r2SCAN gives CaRh2In2 (space group P4/mbm) an atomic volume of 19 Å³ per atom.